Calculated properties

According to r2SCAN with semicore states, an In atom (bonded to 7 O at 2.14 to 2.36 Å) in a-InGaZnO4 (cooling rate 270 K/ps) (melt-quench model no. 4, without defects) (remark: such values missed their lab check, which had only other elements; a learned potential made the glass; the sign means little, as η is near 1) has a nuclear quadrupole interaction constant C_Q(¹¹⁵In) of 116 MHz.